{"compound": "Li4BaN2", "space_group": "I41/amd", "method": "DFT (PBEsol)", "θD from the mean sound velocity [K]": 357.7}
{"compound": "Ba2MgCrO6", "space_group": "Fm-3m", "method": "DFT (PBEsol)", "θD from the mean sound velocity [K]": 523.3}